First-principles data

At the r²SCAN+rVV10 level, a surface Al atom (bonded to 9 Al, and to O of the adsorbate; 0.3 Å above the adsorbate-free surface's top heavy atom) beside intact adsorbed MeOH on pristine Al(111) (surface coverage 0.91 nm⁻²) shows a length of the shortest aluminum–aluminum bond of 2.81 Å, a longest Al–Al bond length of 3.00 Å and a surface–adsorbate Al–O bond length of 2.05 Å.